Simulation summary

Hf2TiN2 (C2/m); r2SCAN meta-GGA; V/N 13.0 Å³ per atom
BaMg<sub>2</sub>Sn<sub>2</sub> (P4/nmm); r2SCAN meta-GGA; E<sub>form</sub> -0.57 eV per atom
Ti<sub>5</sub>Tc<sub>3</sub> (P4/mmm), start: PBEsol; G0W0 from PBEsol; PBEsol+G0W0 quasiparticle lifetime of electrons 2 eV above the Fermi level 7.4 fs; hot-electron inelastic scattering length at 2 eV by G0W0 starting from PBEsol 1.5 nm; inelastic lifetime τ of 2 eV holes from PBEsol-based G0W0 4.3 fs; PBEsol+G₀W₀ inelastic mean free path (IMFP) of 2 eV holes 0.8 nm; hot-electron inelastic scattering length at 5 eV by G0W0 starting from PBEsol 0.7 nm
stranskiite (CuZn<sub>2</sub>(AsO<sub>4</sub>)<sub>2</sub>); r²SCAN+U; calculated density 5.03 g cm⁻³; formation energy ΔE<sub>cp</sub> relative to the most competing phases -16 meV/atom [experiment: density = 5.23 g/cm³ (stranskiite, printed as specific gravity)]